First-principles data

## Hf3Ga (space group Pm-3m, #221)
r²SCAN results
absorption of a small sphere in water (400 to 700 nm): 14 μm²/μm³
absorption of a small sphere in water (700 to 1350 nm): 3.9 μm²/μm³

## In4Sn5 (space group C2/m, #12)
r²SCAN results
absorption of a small sphere in water (400 to 700 nm): 4.6 μm²/μm³
absorption of a small sphere in water (700 to 1350 nm): 1.9 μm²/μm³

## La2NiIrGa (space group P4/nmm, #129)
r²SCAN results
absorption of a small sphere in water (400 to 700 nm): 15 μm²/μm³
absorption of a small sphere in water (700 to 1350 nm): 5.1 μm²/μm³

## Sc2NiPd (space group Fm-3m, #225)
r²SCAN results
absorption of a small sphere in water (400 to 700 nm): 25 μm²/μm³
absorption of a small sphere in water (700 to 1350 nm): 8.2 μm²/μm³

## Y2TiRh4Ge3 (space group P-4m2, #115)
r²SCAN results
absorption of a small sphere in water (400 to 700 nm): 14 μm²/μm³
absorption of a small sphere in water (700 to 1350 nm): 5.5 μm²/μm³

## Ba2CuAl (space group Amm2)
r²SCAN results
absorption of a small sphere in water (400 to 700 nm): 24 μm²/μm³
absorption of a small sphere in water (700 to 1350 nm): 6.2 μm²/μm³

## FePt2 (space group I4/mmm, #139)
r²SCAN results
absorption of a small sphere in water (400 to 700 nm): 13 μm²/μm³
absorption of a small sphere in water (700 to 1350 nm): 3.3 μm²/μm³

## BaCu2Sb3 (space group I4/mmm)
r²SCAN+rVV10 results
absorption of a small sphere in water (400 to 700 nm): 22 μm²/μm³
absorption of a small sphere in water (700 to 1350 nm): 5.8 μm²/μm³